Computed values

r²SCAN predicts that oxygen interstitial (O_i) in a-In-Ga-Zn-O with In:Ga:Zn = 5:1:6 (at a site where it rests at charge 0 as a peroxide ion, with O bonded to Zn at 2.00 Å, In at 2.18 Å, and O bonded to Zn at 2.05 Å, In at 2.20 Å, In at 2.34 Å) (remark: a learned potential made the glass; not checked against measurements, and a related check on crystals missed; the RPA puts such levels lower in energy; one site in one model; includes a lasting rearrangement of the glass) has a (-2/0) charge transition level below the CBM of 0.73 eV. r2SCAN + Landauer transport predicts that the hcp Ru(0001) / C40 TaSi2(0001) junction (stack given from the bottom up, 3/1 in-plane cell matching, maximum strain 1%, parallel close-packed rows) (remark: this method missed its lab check on sharp joins of pure metals; an idealized interface) has an AR of 3.27 fΩ m², an average probability that an electron coming from the lower Ru is reflected of 88.1 %, a mean electron reflection probability, upper TaSi₂ side of 41.7 % and a ballistic Landauer conductance per unit area of 0.1985 ×10¹⁵ S/m². r2SCAN-D4//ωB97X-D3(BJ) predicts that gaseous Hf(NHMe)4 (name: tetrakis(methylamido)hafnium) (remark: not checked against measurements) has a first vertical ionization energy of 7.28 eV and an IP_ad of 6.99 eV. r2SCAN on HSE06 geometries predicts that C on Si's site next to N on O's site in alpha-quartz SiO2 (P3221) (charge 0, spin 1/2, about C1 symmetry, nucleus: O with 2 Si at 1.61 Å, 2.74 Å from the atom with the most spin) (remark: in a test radical the isotropic part was over 25% off the all-electron value) has an a_iso(¹⁷O) of -4.55 MHz and an anisotropic ¹⁷O hyperfine coupling constant b (A∥ = a + 2b) of -5.97 MHz.